Computed values

transition-state theory on rev-vdW-DF2//r²SCAN+rVV10 predicts that the reaction Ru(EtCp)2 → C14H17Ru* + H* (by C-H scission; Ru(EtCp)2 = bis(ethylcyclopentadienyl)ruthenium) at a full inhibitor layer of butanethiol (bound by BuSH → C4H9* + S* + ½ H2; 2.7 per nm²), less one molecule per cell, on clean (110) surface of tungsten (1.48 nm² supercell, gas pressure 10 Pa) (remark: not checked against measurements; a spectator ligand has slipped on or left its metal; no path to this product was searched; with estimated vibrations) has a log10 of the reverse rate constant in s⁻¹ (250 °C) of 0.6.